Calculated properties

optPBE-vdW run on monoclinic ordered Sr0.75Ca0.25Ag2 (C2, No. 5) (remark: doubtful: it includes the strain energy of another functional's geometry) finished: energy of mixing from CaAg2 and SrAg2 in the Imma structure = 4.846 meV/atom